## MgMoPd6 (P4/mmm), neutral Mg vacancy, 32-atom cell, from the pure elements
HSE06 results
remark: doubtful: it includes the strain energy of another functional's geometry
defect formation energy: 3.4 eV

## TiGe3O8 (P2/m), neutral Ti vacancy, 48-atom cell, from the pure elements
PBEsol results
remark: doubtful
defect formation energy: 15.0 eV

## LaAg2O4 (#88), neutral La vacancy defect (VLa), relative to the pure elements, supercell of 28 atoms
r²SCAN results
defect formation energy: 11.0 eV

## Pd4Cu5 (Immm), neutral Pd vacancy, 27-atom cell, Cu-rich
r2SCAN+D3(BJ) results
defect formation energy: 1.5 eV

## GaPOS3 (#1), neutral O vacancy defect (VO), relative to the pure elements, supercell of 36 atoms
SevenNet-0 (machine-learned potential) results
defect formation energy: 3.4 eV

## Ga5Al2As5Sb2 (#1), neutral native As interstitial (As_i), relative to the pure elements, supercell of 28 atoms
HSE06 results
remark: doubtful: it includes the strain energy of another functional's geometry
defect formation energy: 3.2 eV

## Sn2AsTe (#164), neutral Sn vacancy defect (VSn) (next to 6 Te), relative to the pure elements, supercell of 36 atoms
PBEsol results
defect formation energy: 0.4 eV

## Mg3Pb4Se7 (C2/m), neutral H interstitial, 42-atom cell, from the pure elements
HSE06 results
remark: doubtful: it includes the strain energy of another functional's geometry
defect formation energy: 2.0 eV

## Cd7HgSe7Te (P3m1), neutral Hg-on-Se antisite (site 6 of 7), 48-atom cell, from the pure elements
HSE06 results
remark: doubtful: it includes the strain energy of another functional's geometry
defect formation energy: 3.8 eV

## ordered Mg0.5Zn0.5S (#33), neutral antisite Zn on the Mg sublattice (ZnMg), relative to the pure elements, supercell of 32 atoms
LDA results
defect formation energy: 1.0 eV

## Ta13Mo3 (#38), neutral Mo vacancy defect (VMo) (next to 1 Mo and 7 Ta), supercell of 32 atoms, under tantalum-rich conditions
r²SCAN results
defect formation energy: 3.1 eV

## BaLa3Ag4 (#123), neutral Ag vacancy defect (VAg), relative to the pure elements, supercell of 32 atoms
PBEsol results
defect formation energy: 1.0 eV

## Sb2AsS2, neutral Sb vacancy (3-fold site) in a sheet, 30-atom cell, from the pure elements
MACE-MPA-0 (machine-learned potential) results
defect formation energy: 1.3 eV

## ordered Hf0.5Zr0.5Ni2 (#216), neutral Zr vacancy defect (VZr), relative to the pure elements, supercell of 24 atoms
HSE06 results
remark: doubtful: it includes the strain energy of another functional's geometry
defect formation energy: 0.2 eV

## Ga5AlNP5 (#6), neutral P vacancy defect (VP) (site 5 of 5), relative to the pure elements, supercell of 24 atoms
PBEsol results
defect formation energy: 3.0 eV

## Zr2Pd3NiAl2 (#156), neutral Al vacancy defect (VAl) (next to 3 Ni and 3 Pd), relative to the pure elements, supercell of 32 atoms
SCAN+rVV10 results
remark: doubtful: it includes the strain energy of another functional's geometry
defect formation energy: 3.4 eV

## In5Bi2Te (#42), neutral Bi vacancy defect (VBi), relative to the pure elements, supercell of 32 atoms
HSE06 results
remark: doubtful: it includes the strain energy of another functional's geometry
defect formation energy: 0.7 eV

## GeSi8C (Imm2), neutral Ge interstitial, 50-atom cell, from the pure elements
r²SCAN results
remark: doubtful: a reported test of magnetic order or of stability may not show what is said of it
defect formation energy: -1.0 eV

## Hf3ZrSe7Te (#156), neutral Se vacancy defect (VSe) (site 5 of 7), relative to the pure elements, supercell of 36 atoms
HSE06+D3(BJ) results
remark: doubtful: it includes the strain energy of another functional's geometry
defect formation energy: 4.5 eV

## MgPb2SnS4 (#2), neutral Pb vacancy defect (VPb), relative to the pure elements, supercell of 32 atoms
LAK results
remark: doubtful: it includes the strain energy of another functional's geometry
defect formation energy: 0.8 eV

## MgBiO3 (#148), neutral interstitial H atom (H_i), relative to the pure elements, supercell of 70 atoms
PBEsol results
defect formation energy: -1.0 eV

## Rb2CuTaS4 (#70), neutral antisite Ta on the Cu sublattice (TaCu), relative to the pure elements, supercell of 32 atoms
r2SCAN+D3(BJ)-ATM results
remark: doubtful: it includes the strain energy of another functional's geometry
defect formation energy: 0.9 eV

## Pt2Au13 (#2), neutral interstitial O atom (O_i), supercell of 30 atoms, under platinum-rich conditions
PBEsol results
defect formation energy: 1.4 eV

## Mg3Pt12Ge (#123), neutral antisite Mg on the Pt sublattice (MgPt) (site 3 of 5), relative to the pure elements, supercell of 32 atoms
r2SCAN+D3(BJ)-ATM results
defect formation energy: -0.7 eV

## SrPt4ZnSb (P-1), neutral Pt vacancy (site 2 of 4), 42-atom cell, from the pure elements
PBEsol results
defect formation energy: 2.1 eV

## ZrPd12Bi3 (#123), neutral interstitial Kr atom (Kr_i), relative to the pure elements, supercell of 32 atoms
PBEsol results
defect formation energy: 6.2 eV

## Sr2Pd4SnSb3 (#115), neutral native Sr interstitial (Sr_i), relative to the pure elements, supercell of 30 atoms
r²SCAN results
defect formation energy: 2.3 eV

## Ta2PdAl3 (P63/mmc), neutral Al-on-Pd antisite, 36-atom cell, from the pure elements
HSE06 results
remark: doubtful: it includes the strain energy of another functional's geometry
defect formation energy: 1.4 eV

## LaAg2Al3 (#191), neutral native Al interstitial (Al_i), relative to the pure elements, supercell of 36 atoms
r2SCAN+SOC results
remark: doubtful: it includes the strain energy of another functional's geometry
defect formation energy: 1.9 eV

## RuRhAlSi (F-43m), neutral Al vacancy, 32-atom cell, from the pure elements
PBEsol results
remark: doubtful
defect formation energy: 1.0 eV

## CsCu2Cl2I (P21/m), neutral I interstitial, 24-atom cell, from the pure elements
N12 results
remark: doubtful: it includes the strain energy of another functional's geometry
defect formation energy: 1.7 eV

## Sc2Ru3In (#65), neutral antisite In on the Sc sublattice (InSc), relative to the pure elements, supercell of 24 atoms
PBEsol results
defect formation energy: 1.1 eV